DFT results

With AM05, we obtain for Ca₄Cd₃CuO₈ (I4/mmm) (remark: doubtful: it includes the strain energy of another functional's geometry) an energy of mixing from CaCuO2 and CaCdO2 in the P4/mmm structure of 10.38 meV/atom.